formula  system  theory  remark  result
interstitial H near the interface of SiO2 on Si0.75Ge0.25(110) strained to Si  0.6 Å into the Si0.75Ge0.25 from interface 2, bonded to 2 Si at charge +1, bonded to 1 Si at charge -1  r2SCAN meta-GGA  one site in one model; the same calculation in HSE06 missed its lab check  transition level above valence band of Si0.75Ge0.25 (+1/-1) 0.20 eV
a Si vacancy with added H near the interface of HfO2/SiO2 on Si0.75Ge0.25(001) strained to Si  3.1 Å into the Si0.75Ge0.25 from interface 1, the upper (001) face of Si0.75Ge0.25 against SiO2  TASK  one site in one model; one charge is only metastable; an unsure charge correction; the same calculation in HSE06 missed its lab check  transition level above valence band of Si0.75Ge0.25 (+1/-4) -0.40 eV; transition level above valence band of Si0.75Ge0.25 (-2/-3) -2.51 eV; transition level above valence band of Si0.75Ge0.25 (-3/-4) -0.83 eV
interstitial H near the interface of pseudomorphic Si0.75Ge0.25 on Si(001)  4.1 Å into the Si0.75Ge0.25 from interface 1, bonded to 1 Ge + 1 Si at charge +1, bonded to 1 Si at charge -1  r2SCAN meta-GGA  one site in one model; a metastable level in HSE06; the same calculation in HSE06 missed its lab check  transition level above valence band of Si0.75Ge0.25 (+1/0) 0.37 eV; transition level above valence band of Si0.75Ge0.25 (0/-1) 0.12 eV